First-principles data

Calculations on the (Mg_{Si}–V_{Si}) defect complex in 4H-SiC (on the quasi-cubic site of Si and the quasi-cubic site of Si, net spin 1 μB at charge +1 and 0 μB at charge 0) with DD-r2SCAN (remark: the spin is unsure; may be a broken-symmetry spin state; the same atoms are lower as another defect; such barriers missed their lab check, and real ones can be far lower) yield a classical capture barrier from the configuration-coordinate curves (hole capture at charge 0) of 0.03 eV and a Marcus capture barrier (hole capture at charge 0) of 0.01 eV.
Calculations on Li on Ga's site next to a vacancy of O in β-Ga2O3 (C2/m) (on the Ga site with 4 O neighbours at a mean 1.84 Å and the O site with 3 Ga neighbours at a mean 1.91 Å, net spin 2 μB at charge +2 and 1 μB at charge +1) with r2SCAN (remark: one charge would lose its carrier to a band; from an extrapolated curve; such barriers missed their lab check, and real ones can be far lower) yield a classical capture barrier from the configuration-coordinate curves (electron capture at charge +2) of 2.27 eV and a Marcus capture barrier (electron capture at charge +2) of 1.85 eV.